First-principles data

Crystal	Symmetry	experiment	Functional	Result
CuPt-ordered GaAs0.5P0.5	-	GaAs0.5P0.5 (alloy, F-43m): band gap 2.05 eV	HSE06 hybrid DFT	theoretical bandgap energy 1.92 eV
Zn2AlO2N	#36	-	r2SCAN meta-GGA	density ρ 5.00 g cm⁻³; E_compound − E_competing phases 10 meV/atom; cohesive energy E_c 4.53 eV atom⁻¹